crystal & case & functional & remark & ΔE$_r$ (each adsorbed species calculated separately) [eV] \\
\hline
decomposition of CoCl$_2$* to CoCl* + Cl* on Co/Si-terminated CoSi(100) preloaded with 8.5 Cl/nm² & 1.17 nm² surface supercell & optB88-vdW//rev-vdW-DF2 & this method puts whole depositions too far uphill; the surface itself rearranges; the layer rearranges into a higher form than its reference, and a lower one may exist; an adsorbed state may be short-lived; the products may have a lower form, or attract & 0.48 \\
step with initial state cyclo[CCCHCHCH]* and final state CCHCHCHC* on Ir (100) & - & r2SCAN+rVV10//rev-vdW-DF2 & not checked against measurements & -0.50 \\